Computed values

We ran r²SCAN on Ti₈Ga₅N₄ (P6̄m2, #187) and found that its formation energy is -1.24 eV per atom.